Sc3GaAl2N6 in P-3m1, #164, neutral V_Sc defect (site 2 of 2), 48-atom cell, chemical potentials of the pure elements
functional: r2SCAN+rVV10
remark: doubtful: it includes the strain energy of another functional's geometry
defect formation energy: 9.75 eV

bcc vanadium, Sn_V defect, 1 out of 32
functional: hybrid DFT (HSE06)
DOS near E_F (about ±0.4 eV): 1.062 states/eV per atom

TaTe4I in P-1, #2, isolated sheet, 1-layer-thick film
functional: DFT-LDA
E_vac − E_VBM: 5.17 eV

Zr3S2Se4 in R3, #146
functional: SOGGA11
effective mass of electrons: 0.55 m0